Computed values

According to HSE06, TlCs₂AsI₆ [R-3] has a computed least direct gap of 1.14 eV.